DFT results

| Formula | Case | Functional | Remark | Indium-115 quadrupolar coupling C_Q [MHz] |
|---|---|---|---|---|
| InGaZnO<sub>4</sub> in the amorphous state | In atom (bonded to 5 O; 3.99 Å from the defect) at interstitial H (charge -1; as a hydroxyl; nearest metals Zn at 2.4 Å, Zn at 2.5 Å, Zn at 2.6 Å, In at 2.6 Å and Ga at 2.8 Å) | LAK on r2SCAN geometries | such values missed their lab check, which had only other elements; a learned potential made the glass; it may ionize in a larger cell; metals trap two of the electrons, and in HSE06 such forms are almost never as stable as charge +1 | 107 |